Simulation summary

Task: estimate the PBEsol result for neutral V_In (14-fold site) in SrAg4In8 in C2/m (26-atom supercell, referenced to the pure elements).
Answer: E_form 0.60 eV

Task: estimate the r2SCAN+SOC result for neutral Ti_i in Ti5Te8 in C2/m (26-atom simulation cell, Te-rich chemical potentials) (remark: doubtful: it includes the strain energy of another functional's geometry).
Answer: E_form 1.73 eV

Task: estimate the HSE06 result for neutral Hg_Cs in Cs2SnHgBr6 in R-3 (30-atom supercell, referenced to the pure elements) (remark: doubtful: it includes the strain energy of another functional's geometry).
Answer: E_form 4.12 eV

Task: estimate the optB88-vdW result for neutral In_i in InAl3As3Sb in R3m (32-atom supercell, referenced to the pure elements) (remark: doubtful: it includes the strain energy of another functional's geometry).
Answer: E_form 3.55 eV

Q: What does MACE-MPA-0 (machine-learned potential) give for neutral Ni_Cu (next to 8 Al, 5 Cu and 1 Ni) in PtNi2Cu3Al6 in P4mm (48-atom supercell, referenced to the pure elements)?
A: The E_form is -1.12 eV.

Q: What does optPBE-vdW give for neutral P_Ga (site 2 of 4) in Ga4Al4P5As3 in Pmm2 (32-atom supercell, referenced to the pure elements) (remark: doubtful: it includes the strain energy of another functional's geometry)?
A: The E_form is 2.47 eV.

Task: estimate the HSE06 result for neutral O_i in Sc2Co3Pt in R-3m (24-atom supercell, referenced to the pure elements) (remark: doubtful: it includes the strain energy of another functional's geometry).
Answer: E_form -1.39 eV

Q: What does PBEsol give for a neutral Y interstitial in Y2TeSe in P63/mmc (32-atom cell, from the pure elements)?
A: The E_form is 4.05 eV.

Q: What does HSE06 give for neutral Cu_Zr in ZrTiMoCu in F-43m (32-atom supercell, referenced to the pure elements) (remark: doubtful: it includes the strain energy of another functional's geometry)?
A: The E_form is 1.30 eV.

Task: estimate the r2SCAN result for neutral V_Si in MgNiSi in I4/mmm (30-atom supercell, referenced to the pure elements).
Answer: E_form 1.75 eV

Task: estimate the PBEsol result for neutral V_S in NpS (neptunium monosulfide) in Pm-3m (32-atom simulation cell, Np-rich chemical potentials).
Answer: E_form 2.12 eV

Q: What does PBEsol give for neutral v_O (site 2 of 2) in Ca2VO3 in Immm (36-atom supercell, referenced to the pure elements)?
A: The E_form is 6.07 eV.